Calculated properties

[PBEsol on r²SCAN+rVV10 geometries] polar Pca2_1 HfO₂(001) slab between the Zr faces of two ZrN(111) electrodes shorted together, thickness: 8 cation planes, electrodes: ZrN (B1) strained to the film, model: abrupt single-domain, P reference: cubic fluorite (remark: the same calculation in r2SCAN+rVV10 missed its lab check; the electrode is strained by up to 6.9%; includes any change in the interface's bonding): change in electron barrier height on polarisation reversal (pointing away from the electrode minus towards it) = 0.43 eV
[r²SCAN+rVV10] wurtzite Al₀.₆₇Sc₀.₃₃N(0001) thin-film capacitor with its top and bottom Pt(111) electrodes shorted together, 8 cation planes thick, ordered alloy with zigzag chains of the rarer cation, at -2% biaxial strain, fcc Pt strained to fit the film, abrupt single-domain model (remark: this method missed its lab check; includes any change in the interface's bonding): change in electron barrier height on polarisation reversal (pointing away from the electrode minus towards it) = -0.41 eV, change in electron Schottky barrier height on polarization reversal, scaled to a thick film (P away from minus toward the electrode) = -0.40 eV, λ_eff of the electrode/film interface = -0.015 Å
[r²SCAN+rVV10] a shorted capacitor of polar (Pca21) Hf0.5Zr0.5O2 (001) between W(110) electrodes, 8 cation planes thick, ordered alloy, bcc W strained to fit the film, abrupt single-domain model, polarization counted from cubic fluorite, with 1/2 H added for each outermost cation at its top interface, at the bottom electrode (remark: this method missed its lab check; includes any change in the interface's bonding): change in electron barrier height on polarisation reversal (pointing away from the electrode minus towards it) = -0.31 eV, change in electron Schottky barrier height on polarization reversal, scaled to a thick film (P away from minus toward the electrode) = -0.30 eV, λ_eff of the electrode/film interface = -0.024 Å
[PBEsol on r²SCAN+rVV10 geometries] RuO₂(110)/BaTiO₃(001)/RuO₂(110) capacitor (P4mm film, O-terminated electrodes) under short-circuit conditions, 11 cation planes thick, ending in TiO2, rutile RuO2 strained to fit the film, abrupt single-domain model (remark: the same calculation in r2SCAN+rVV10 missed its lab check; sensitive to spin; includes any change in the interface's bonding): change in electron barrier height on polarisation reversal (pointing away from the electrode minus towards it) = 0.04 eV
[r²SCAN+rVV10] tetragonal P4mm BaTiO₃(001) ferroelectric capacitor with Pt(001) electrodes under short-circuit boundary conditions, 17 cation planes thick, ending in TiO2, fcc Pt strained to fit the film, abrupt single-domain model (remark: this method missed its lab check; carriers spilled into the film in r2SCAN+rVV10, so barriers and fields reflect a pinned band edge, not the interface; includes any change in the interface's bonding): change in electron barrier height on polarisation reversal (pointing away from the electrode minus towards it) = 0.61 eV, change in electron Schottky barrier height on polarization reversal, scaled to a thick film (P away from minus toward the electrode) = 0.83 eV, λ_eff of the electrode/film interface = 0.107 Å
[TASK on r²SCAN+rVV10 geometries] polar Pca2_1 Hf₀.₅Zr₀.₅O₂(001) slab between the B faces of two ZrB₂(0001) electrodes shorted together, thickness = 8 cation planes, ordered alloy configuration, misfit strain applied to the AlB₂-type ZrB₂ electrodes, abrupt interfaces and a single domain assumed, polarization w.r.t. nonpolar cubic fluorite (remark: the same calculation in r2SCAN+rVV10 missed its lab check; includes any change in the interface's bonding): change in electron barrier height on polarisation reversal (pointing away from the electrode minus towards it) = -0.46 eV
[LDA on r²SCAN+rVV10 geometries] shorted metal/AlN/metal structure ((0001)-oriented wurtzite film, Ru(0001) electrodes), 8 cation planes thick, hcp Ru strained to fit the film, abrupt single-domain model (remark: the same calculation in r2SCAN+rVV10 missed its lab check; sensitive to the k-mesh; includes any change in the interface's bonding): change in electron barrier height on polarisation reversal (pointing away from the electrode minus towards it) = -0.17 eV
[PBEsol with a finer k-mesh on r²SCAN+rVV10 geometries] wurtzite Ga₀.₆₇Sc₀.₃₃N(0001) film sandwiched between N-terminated TiN(111) electrodes under short-circuit conditions, idealized single-domain stack with sharp interfaces, film of 8 cation planes with minority cations ordered in zigzag chains, its in-plane lattice imposed on TiN (NaCl prototype) (remark: the same calculation in r2SCAN+rVV10 missed its lab check; includes any change in the interface's bonding): change in electron barrier height on polarisation reversal (pointing away from the electrode minus towards it) = 0.56 eV
[RPBE on r²SCAN+rVV10 geometries] tetragonal P4mm KNbO₃(001) ferroelectric capacitor with Rh(001) electrodes under short-circuit boundary conditions, 17 cation planes thick, ending in KO, fcc Rh strained to fit the film, abrupt single-domain model (remark: the same calculation in r2SCAN+rVV10 missed its lab check; a band edge is near the Fermi level in r2SCAN+rVV10, so carriers may spill into the film; includes any change in the interface's bonding): change in electron barrier height on polarisation reversal (pointing away from the electrode minus towards it) = 0.58 eV
[RPBE on r²SCAN+rVV10 geometries] a shorted capacitor of polar (Pca21) HfO2 (001) between Ni-ended NiSi2(001) electrodes, 8 cation planes thick, fluorite-type NiSi2 strained to fit the film, abrupt single-domain model, polarization counted from cubic fluorite (remark: the same calculation in r2SCAN+rVV10 missed its lab check; the electrode is strained by up to 6.7%; includes any change in the interface's bonding): change in electron barrier height on polarisation reversal (pointing away from the electrode minus towards it) = -0.14 eV
[r²SCAN+rVV10] a shorted capacitor of tetragonal (P4mm) PbTiO3 (001) between SrO-ended SrRuO3(001) electrodes, 17 cation planes thick, ending in TiO2, cubic perovskite SrRuO3 strained to fit the film, abrupt single-domain model, with Zr in place of all the outermost cations at its top interface, at the bottom electrode (remark: this method missed its lab check; sensitive to spin; a band edge is near the Fermi level in r2SCAN+rVV10, so carriers may spill into the film; carriers spilled into the film in r2SCAN+rVV10, so barriers and fields reflect a pinned band edge, not the interface; includes any change in the interface's bonding): change in electron barrier height on polarisation reversal (pointing away from the electrode minus towards it) = 2.14 eV, change in electron Schottky barrier height on polarization reversal, scaled to a thick film (P away from minus toward the electrode) = 3.13 eV, λ_eff of the electrode/film interface = 0.151 Å
[TASK on r²SCAN+rVV10 geometries] P4mm BaTiO₃(001) ferroelectric capacitor with RuO₂-terminated SrRuO₃(001) top and bottom electrodes in short circuit, 17 cation planes thick, ending in BaO, cubic perovskite SrRuO3 strained to fit the film, abrupt single-domain model, with Sr in place of all the outermost cations at its top interface, at the bottom electrode (remark: the same calculation in r2SCAN+rVV10 missed its lab check; sensitive to spin; includes any change in the interface's bonding): change in electron barrier height on polarisation reversal (pointing away from the electrode minus towards it) = 0.82 eV
[LDA on r²SCAN+rVV10 geometries] tetragonal P4mm PbTiO₃(001) ferroelectric capacitor with Ir(001) electrodes under short-circuit boundary conditions, 17 cation planes thick, ending in PbO, fcc Ir strained to fit the film, abrupt single-domain model (remark: the same calculation in r2SCAN+rVV10 missed its lab check; includes any change in the interface's bonding): change in electron barrier height on polarisation reversal (pointing away from the electrode minus towards it) = -0.14 eV
[RPBE on r²SCAN+rVV10 geometries] wurtzite Al₀.₆₇Sc₀.₃₃N(0001) thin-film capacitor with its top and bottom Al(111) electrodes shorted together, 8 cation planes thick, ordered alloy with zigzag chains of the rarer cation, fcc Al strained to fit the film, abrupt single-domain model, with 1/3 N added for each outermost cation at its top interface, at the bottom electrode (remark: the same calculation in r2SCAN+rVV10 missed its lab check; an electrode reconstructed; includes any change in the interface's bonding): change in electron barrier height on polarisation reversal (pointing away from the electrode minus towards it) = -0.25 eV
[PBEsol with a finer k-mesh on r²SCAN+rVV10 geometries] a shorted capacitor of wurtzite ZnO (0001) between Al(111) electrodes, 8 cation planes thick, fcc Al strained to fit the film, single domain (remark: the same calculation in r2SCAN+rVV10 missed its lab check; an electrode reconstructed; an interface reacted; sensitive to the k-mesh; carriers spilled into the film in r2SCAN+rVV10, so barriers and fields reflect a pinned band edge, not the interface; includes any change in the interface's bonding): change in electron barrier height on polarisation reversal (pointing away from the electrode minus towards it) = -0.08 eV
[r²SCAN+rVV10] polar Pca2_1 ZrO₂(111) slab between the N faces of two WN(0001) electrodes shorted together, 6 cation layers, mismatch taken up by straining the NiAs-type WN, abrupt interfaces, no domain walls, P = 0 taken at cubic fluorite (remark: this method missed its lab check; an electrode reconstructed; includes any change in the interface's bonding): change in electron barrier height on polarisation reversal (pointing away from the electrode minus towards it) = 0.92 eV, change in electron Schottky barrier height on polarization reversal, scaled to a thick film (P away from minus toward the electrode) = 2.09 eV, λ_eff of the electrode/film interface = 0.293 Å
[PBEsol on r²SCAN+rVV10 geometries] polar Pca2_1 HfO₂(001) slab between the N faces of two VN(111) electrodes shorted together, thickness: 8 cation planes, electrodes: VN (B1) strained to the film, model: abrupt single-domain, P reference: cubic fluorite (remark: the same calculation in r2SCAN+rVV10 missed its lab check; an electrode reconstructed; includes any change in the interface's bonding): change in electron barrier height on polarisation reversal (pointing away from the electrode minus towards it) = -1.46 eV
[r²SCAN+rVV10] a shorted capacitor of polar (Pca21) HfO2 (001) between Ti-ended TiN(111) electrodes, 6 cation planes thick, rock-salt TiN strained to fit the film, abrupt single-domain model, polarization counted from cubic fluorite (remark: this method missed its lab check; the film is so thin that its interfaces distort its middle; includes any change in the interface's bonding): change in electron barrier height on polarisation reversal (pointing away from the electrode minus towards it) = -0.08 eV, change in electron Schottky barrier height on polarization reversal, scaled to a thick film (P away from minus toward the electrode) = -0.08 eV, λ_eff of the electrode/film interface = -0.006 Å
[spin-polarized r²SCAN+rVV10 on geometries relaxed without spin] polar Pca2_1 Hf₀.₅Zr₀.₅O₂(001) slab between the Ti faces of two TiN(111) electrodes shorted together, 8 cation planes thick, ordered alloy, at +2% biaxial strain, rock-salt TiN strained to fit the film, abrupt single-domain model, polarization counted from cubic fluorite (remark: the same calculation in r2SCAN+rVV10 missed its lab check; a band edge is near the Fermi level in r2SCAN+rVV10, so carriers may spill into the film; includes any change in the interface's bonding): change in electron barrier height on polarisation reversal (pointing away from the electrode minus towards it) = 0.45 eV
[RPBE on r²SCAN+rVV10 geometries] wurtzite Zn₀.₆₇Mg₀.₃₃O(0001) film sandwiched between N-terminated TiN(111) electrodes under short-circuit conditions, idealized single-domain stack with sharp interfaces, film of 8 cation planes with minority cations ordered in zigzag chains, its in-plane lattice imposed on TiN (NaCl prototype) (remark: the same calculation in r2SCAN+rVV10 missed its lab check; the electrode is strained by up to 6.1%; an electrode reconstructed; a band edge is near the Fermi level in r2SCAN+rVV10, so carriers may spill into the film; includes any change in the interface's bonding): change in electron barrier height on polarisation reversal (pointing away from the electrode minus towards it) = -0.72 eV
[r²SCAN+rVV10] wurtzite AlN(0001) thin-film capacitor with its top and bottom Pd(111) electrodes shorted together, thickness = 8 cation planes, misfit strain applied to the fcc Pd electrodes, abrupt interfaces and a single domain assumed (remark: this method missed its lab check; includes any change in the interface's bonding): change in electron barrier height on polarisation reversal (pointing away from the electrode minus towards it) = 0.37 eV, change in electron Schottky barrier height on polarization reversal, scaled to a thick film (P away from minus toward the electrode) = 0.38 eV, λ_eff of the electrode/film interface = 0.012 Å
[PBEsol on r²SCAN+rVV10 geometries] wurtzite Al₀.₆₇Sc₀.₃₃N(0001) thin-film capacitor with its top and bottom Mo(110) electrodes shorted together, 8 cation planes thick, ordered alloy with zigzag chains of the rarer cation, bcc Mo strained to fit the film, abrupt single-domain model, with 1 N added for each outermost cation at its top interface, at the top electrode (remark: the same calculation in r2SCAN+rVV10 missed its lab check; an electrode reconstructed; includes any change in the interface's bonding): change in electron barrier height on polarisation reversal (pointing away from the electrode minus towards it) = 0.05 eV
[TASK on r²SCAN+rVV10 geometries] a shorted capacitor of wurtzite AlN (0001) between Nb-ended NbN(111) electrodes, 8 cation planes thick, rock-salt NbN strained to fit the film, abrupt single-domain model (remark: the same calculation in r2SCAN+rVV10 missed its lab check; an electrode reconstructed; includes any change in the interface's bonding): change in electron barrier height on polarisation reversal (pointing away from the electrode minus towards it) = 0.53 eV
[TASK on r²SCAN+rVV10 geometries] ferroelectric Pca2_1 Hf₀.₅Zr₀.₅O₂(001) film sandwiched between Mo(110) electrodes under short-circuit conditions, 8 cation layers, chemically ordered alloy, +2% biaxial epitaxial strain, body-centered cubic Mo strained into lattice match with the film, sharp-interface monodomain model, P relative to Fm-3m fluorite (remark: the same calculation in r2SCAN+rVV10 missed its lab check; includes any change in the interface's bonding): change in electron barrier height on polarisation reversal (pointing away from the electrode minus towards it) = 0.11 eV